Calculated properties

HSE12 predicts that a thin (001)-oriented layer of PbBa4At4 (~11 Å thick, indexed on the ordered crystal's axes, outermost At replaced by I) has an electron affinity of 2.35 eV.
SG4 predicts that Al4InAs4Sb(11-20) surface in R3m (film thickness 4.1 Å) has an ionization potential of 5.35 eV.
r2SCAN+SOC gives VTi2Zr2N5 in R-3m (remark: doubtful: the cell's symmetry or starting geometry may have kept it from a lower structure) a density of states within about 0.4 eV of the Fermi level of 0.486 states/eV per atom.
vdW-DF3-opt1 gives neutral antisite Al on the In sublattice in Al4GaInSb6 in Pm (48-atom cell, chemical potentials of the pure elements) (remark: doubtful: it includes the strain energy of another functional's geometry) a defect formation energy of -0.27 eV.
r²SCAN gives AlMn(101) surface in P4/mmm (film thickness 6.4 Å) a work function of 4.74 eV.
BLYP gives SnSi3 in P-4m2 a calculated widest gap near the Fermi level of 0.212 eV and a calculated gap between filled and empty levels of 0.212 eV.
SevenNet-0 (machine-learned potential) predicts that V2WRh in P4/mmm has a bulk modulus of 220 GPa.
HSE06 predicts that Zn substituting for Cd in wurtzite CdSe in P63mc (6.25% Zn) has a calculated widest gap near the Fermi level of 1.562 eV and a calculated gap between filled and empty levels of 1.562 eV. In experiments on undoped CdSe (P63mc), the band gap is 1.74 eV (300 K).
GGA-PBEsol predicts that Zn3Ni2Rh in P4/mmm has a bulk modulus of 181 GPa.
HISS predicts that In2BiSe in Fddd has a volume of 27.4 Å³ per atom.
LDA gives Pd6SiSb2 in P31m a density of states within about 0.4 eV of the Fermi level of 0.351 states/eV per atom.
MACE-MPA-0 (machine-learned potential) gives Al3Ga2PSb3As in C2 a shear modulus (Hill average) of 29.36 GPa, a Young's modulus (Hill average) of 75.52 GPa, a highest zone-centre vibration of the computed cell of 364.3 cm⁻¹, an energy of mixing from Ga2Al3PAs4 and Ga2Al3PSb4 in the Imm2 structure of 9.372 meV/atom, a Poisson's ratio (Hill average) of 0.286 and a Vickers hardness (empirical estimate) of 4.433 GPa.
r²SCAN gives the (11-20) surface of PdNi2Si4 in R-3m (9.1 Å film) a work function of 4.76 eV.
GGA-PBEsol predicts that ZnMo2Ti3(101) surface in P4/mmm (film thickness 6.0 Å) has a surface energy of 2.50 J/m².
r²SCAN predicts that a neutral P vacancy (site 1 of 3) in In4P3Sb in P1 (32-atom cell, from the pure elements) has a defect formation energy of 2.76 eV.
GGA-PBEsol gives WHfO4(100) surface in I41md (film thickness 10.2 Å) a density of states within about 0.2 eV of the Fermi level of 0.292 states/eV per atom.